DFT results

zinc blende germanium carbide in F-43m by GFN1-xTB (tight binding) → energy relative to the Cm structure -76.04 meV/atom
vacancy-ordered double perovskite cesium zirconium iodide by r²SCAN → Poisson's ratio (Hill average) 0.268, longitudinal speed of sound in a polycrystal 1.975 km/s, transverse speed of sound in a polycrystal 1.113 km/s, elastic Debye temperature 103.0 K
In5GaAs5Sb in P3m1 by GGA-PBEsol → lowest optical phonon at the zone centre (negative if imaginary) 24.48 cm⁻¹
Zr6TaNi6B8 in P6/m by GGA-PBE → magnetic moment 0.00 μB/atom
GaSc3SeTe5, freestanding sheet by GGA-PBEsol (remark: doubtful) → density of states at the Fermi level 0.300 states/eV per atom
Al2NP in R3m, +1.5% biaxial strain in the (0001) plane by GGA-PBE → volume 15.6 Å³/atom
WMoO6 in Pmm2, +0.75% uniaxial strain along [001] by GGA-PBEsol → volume 14.0 Å³/atom
NbW2MoSe8 in Pmm2 by LDA (remark: doubtful: it includes the strain energy of another functional's geometry) → formation energy -0.70 eV/atom
Nb2TiVSe8 in C2/m, +0.75% biaxial strain in the (001) plane by r²SCAN → magnetic moment 0.22 μB/atom
1T-cobalt ditelluride by SevenNet-l3i5 (machine-learned potential) (remark: doubtful: it includes the strain energy of another functional's geometry) → energy relative to the Pnnm structure -21.84 meV/atom
NaW2O6 in Fm-3m by GGA-PBEsol → formation energy -2.25 eV/atom
Al2B4N3P3 in Amm2 by PET-OMAD-S+D3(BJ) (machine-learned potential) (remark: without LO-TO splitting) → highest zone-center phonon 1325 cm-1